Computed values

With r²SCAN ΔSCF on r²SCAN+rVV10 geometries, we obtain for an F atom (in F5Mo; bonded to Mo; F-Mo 1.87 Å) of reacted MoF6 (split into F5Mo (on O) and F (on Hf)) on aminated m-HfO$_{2}$(001) (3.8 μ-NH$_{2}$ nm⁻², 3.8 μ-OH nm⁻²) (coverage 0.95 per nm²) (remark: not checked against measurements; the surface is metastable, as it has a lower form; other products may be lower) an initial-state component of the F 1s binding energy shift with respect to F bound to Mo in gaseous MoF$_{6}$ of -3.23 eV.